Calculations on CdMg<sub>2</sub>Te<sub>4</sub>Zn (space group Cm, #8) with HLE17 yield a reciprocal of the direction-averaged inverse hole effective mass of 0.554 m_0. With mBJ, we obtain for MgO<sub>6</sub>Sc<sub>2</sub>Si (space group R-3, #148) (remark: doubtful) a reciprocal of the direction-averaged inverse hole effective mass of 2.463 m_0. Calculations on C<sub>16</sub>H<sub>4</sub>F<sub>6</sub>P<sub>2</sub>Se<sub>2</sub> (space group P-1, #2) with DFT (LDA) yield a reciprocal of the direction-averaged inverse hole effective mass of 2.638 m_0. With PBEsol+D3(BJ)+U+SOC, we obtain for Cs2Ba2AsSb (space group P4mm) a reciprocal of the direction-averaged inverse hole effective mass of 0.833 m_0. With DFT (r2SCAN), we obtain for Ga<sub>3</sub>N<sub>2</sub>Sb (space group R32, #155) a reciprocal of the direction-averaged inverse hole effective mass of 1.810 m_0. Calculations on Cd2HgZnS4 (space group Pm) (+3% biaxial strain in the (001) plane) with DFT-PBEsol yield a reciprocal of the direction-averaged inverse hole effective mass of 0.243 m_0, an elastic strain energy of 11.22 meV atom⁻¹ and a mean in-plane normal stress in the tension-positive convention of 2.660 GPa. Calculations on C<sub>6</sub>H<sub>10</sub>S<sub>2</sub> (space group P2<sub>1</sub>/c, #14) ((001) biaxial strain, ε = +0.75%) with r²SCAN+D3(BJ) yield a reciprocal of the direction-averaged inverse hole effective mass of 1.514 m_0. With SCAN, we obtain for Ba<sub>5</sub>Bi<sub>2</sub>OSe (space group P4/mmm, #123) (same cell size and shape as Ba<sub>5</sub>Bi<sub>2</sub>OTe) a reciprocal of the direction-averaged inverse hole effective mass of 0.221 m_0. Calculations on C<sub>10</sub>H<sub>10</sub>O<sub>4</sub>S<sub>2</sub> (space group P-1, #2) (under an applied pressure of 8 GPa) with r²SCAN+D3(BJ) yield a reciprocal of the direction-averaged inverse hole effective mass of 0.983 m_0. Calculations on ScAgSe2 (space group C2/m) with DFT-PBEsol yield a reciprocal of the direction-averaged inverse hole effective mass of 0.287 m_0, an arithmetic mean of the Voigt and Reuss shear moduli of 23.21 GPa, an E<sub>VRH</sub> of 60.81 GPa, a structural energy difference relative to the P3m1 form of -16.34 meV atom⁻¹ and a polycrystalline Poisson's ratio ν (Hill average) of 0.310. With HSE06+D3(BJ), we obtain for monoclinic benzene (C<sub>6</sub>H<sub>6</sub>) (remark: doubtful) a reciprocal of the direction-averaged inverse hole effective mass of 3.837 m_0. With r²SCAN+D3(BJ), we obtain for α-tungsten hexachloride (remark: doubtful) a reciprocal of the direction-averaged inverse hole effective mass of 3.084 m_0. Calculations on C<sub>6</sub>H<sub>6</sub>IP (space group P2<sub>1</sub>/m, #11) with rVV10 yield a reciprocal of the direction-averaged inverse hole effective mass of 2.687 m_0. Calculations on orthorhombic AgCNS with DFT (r2SCAN) yield a reciprocal of the direction-averaged inverse hole effective mass of 0.975 m_0 and a median ħω of optical transitions of 6.645 eV. Calculations on In<sub>4</sub>O<sub>9</sub>Sr<sub>3</sub> (space group R32, #155) with EV93 (remark: doubtful) yield a reciprocal of the direction-averaged inverse hole effective mass of 2.117 m_0. With MS0, we obtain for AgAl<sub>2</sub>AsSe<sub>2</sub> (space group I-4m2, #119) a reciprocal of the direction-averaged inverse hole effective mass of 0.421 m_0. Calculations on post-perovskite CaO<sub>3</sub>Pt with TASK (remark: doubtful) yield a reciprocal of the direction-averaged inverse hole effective mass of 2.156 m_0. With DFT-PBEsol, we obtain for Ba2LaTaO6 (space group P21/c) a reciprocal of the direction-averaged inverse hole effective mass of 1.492 m_0. Calculations on magnesium sesquicarbide (space group Pnnm, #58) ((001) biaxial strain, ε = -1%) with rSCAN yield a reciprocal of the direction-averaged inverse hole effective mass of 1.266 m_0, an elastic strain energy of 1.844 meV atom⁻¹ and a mean in-plane normal stress in the tension-positive convention of -2.128 GPa. With DFT (r2SCAN), we obtain for BaF<sub>6</sub>V (space group R-3, #148) (remark: doubtful) a reciprocal of the direction-averaged inverse hole effective mass of 7.852 m_0. Calculations on Ag<sub>2</sub>BaS<sub>2</sub>SeTeZr (space group P1, #1) with DFT (r2SCAN) (remark: doubtful) yield a reciprocal of the direction-averaged inverse hole effective mass of 0.693 m_0. With rVV10, we obtain for C<sub>24</sub>H<sub>20</sub>Si (space group P-42<sub>1</sub>c, #114) ((110) biaxial strain, ε = -0.5%) a reciprocal of the direction-averaged inverse hole effective mass of 2.657 m_0, an elastic strain energy of 0.028 meV atom⁻¹ and a mean in-plane normal stress in the tension-positive convention of -0.097 GPa. Calculations on C<sub>2</sub>N<sub>4</sub>O<sub>4</sub>S<sub>3</sub> (space group C2/c, #15) (under an applied pressure of 4.5 GPa) with rVV10 yield a reciprocal of the direction-averaged inverse hole effective mass of 2.085 m_0. With N12, we obtain for AsAuCuK<sub>4</sub>P (space group Cm, #8) (under an applied pressure of 3 GPa) (remark: doubtful) a reciprocal of the direction-averaged inverse hole effective mass of 2.218 m_0.